First-principles data

Task: estimate the HSE06 ΔSCF on r2SCAN+rVV10 geometries result for a surface Zn atom (bonded to 3 O, and to O of the adsorbate; 1.4 Å below the adsorbate-free surface's top heavy atom; one of 2 alike) beside the adsorbed product of the step OH* + HCOOH → O2CH* + H2O on (0001)-oriented wurtzite-phase ZnO, surface-hydroxylated to 5.6 bridging OH groups/nm² (coverage 0.92 per nm²) (remark: the slab has an unscreened polarization field; the slab's own field lowers the top's lines by roughly 0.2 eV against the substrate's; its calibration, in a metal, may not carry over; the product may have lower forms).
Answer: BE(Zn 2p3/2) relative to E_vac of the surface prior to adsorption (single-line experimental calibration) 1024.31 eV

Q: What does r2SCAN ΔSCF on r2SCAN+rVV10 geometries give for a Zn atom (in C2H5Zn; bonded to C, and to 2 Cl of the surface) of reacted ZnEt2 (split into C2H5ClZn (with Cl from the slab, on Cl) and C2H5 (on Ge)) on dimerized (100) surface of Si0.5Ge0.5 with (2×1) periodicity and one chlorine atom adsorbed on each dimer atom (coverage 0.82 per nm²) (remark: its lab check passed, but had no case like this; one random arrangement of the alloy; its calibration, in a metal, may not carry over; other products may be lower)?
A: The BE(Zn 2p3/2) relative to E_vac of the surface prior to adsorption (single-line experimental calibration) is 1027.99 eV.

Q: What does HSE06 ΔSCF on r2SCAN+rVV10 geometries give for a Zn atom (in C2H5Zn; bonded to C, and to 3 S of the surface) of the adsorbed product of the step S-H* + ZnEt2 → S-ZnEt* + C2H6 on zinc-blende ZnS(110) with 1 H2S per top Zn (⅓ dissociated into SH and H) (coverage 0.82 per nm²) (remark: its lab check passed, but had no case like this; the surface is metastable, as it has a lower form; its calibration, in a metal, may not carry over; the product may have lower forms)?
A: The BE(Zn 2p3/2) relative to E_vac of the surface prior to adsorption (single-line experimental calibration) is 1025.92 eV.

Q: What does PBEsol ΔSCF on r2SCAN+rVV10 geometries give for a Zn atom (in C2H5Zn; bonded to C, and to 2 O of the surface) of reacted ZnEt2 (split into C2H5Zn (on O) and C2H5 (on Al)) on pristine am-Al2O3 surface (coverage 0.90 per nm²) (remark: its lab check passed, but had no case like this; one small patch, and a learned potential made the glass; its calibration, in a metal, may not carry over; other products may be lower)?
A: The BE(Zn 2p3/2) relative to E_vac of the surface prior to adsorption (single-line experimental calibration) is 1027.71 eV.